First-principles data

NiCu$_{5}$Al$_{2}$ (R$\bar{3}$m) by revTPSS (remark: doubtful: it includes the strain energy of another functional's geometry) -> E$_{form}$ -0.2 eV/atom
Sn$_{2}$P (I4$_{1}$/amd), +2.25% biaxial strain in the (001) plane by RPBE -> near-Fermi-level density of states (DOS, window half-width ≈ 0.2 eV) 0.385 states/eV per atom
NbMoN$_{2}$ (Cm), -2% biaxial strain in the (001) plane by GGA-PBEsol -> mean atomic volume 10 Å3/atom
YTi$_{3}$N$_{4}$ (Pm$\bar{3}$m) by PET-OMat-S (machine-learned potential) -> mean atomic volume 11 Å3/atom
Sc$_{2}$Se$_{2}$Te (R3m), -0.5% biaxial strain in the (0001) plane by PBE+D3(BJ) -> mean atomic volume 24 Å3/atom
CsKGe$_{2}$Br$_{6}$ (Pm) by r²SCAN (remark: doubtful) -> harmonic mean of the directional hole effective masses 2.550 mₑ
B2 cobalt monosilicide by LDA -> near-Fermi-level density of states (DOS, window half-width ≈ 0.2 eV) 0.987 states/eV per atom, ⟨v$_{F}$⟩ 2.601 10⁵ m/s, spin polarization near E$_{F}$ -29.61 %, largest local spin magnetic moment μ$_{spin}$ 0.227 μ_B
Cu$_{2}$InAlSe$_{4}$ (I$\bar{4}$), +1.5% uniaxial strain along [100] by GGA-PBEsol (remark: doubtful: the gap is so narrow that the bands may be inverted) -> harmonic mean of the directional hole effective masses 0.127 mₑ